{"compound": "cubic Sr2PbHfO6", "space_group": "Fm-3m, no. 225", "method": "r²SCAN", "remark": "doubtful", "mean electron mass [m_e]": 0.34}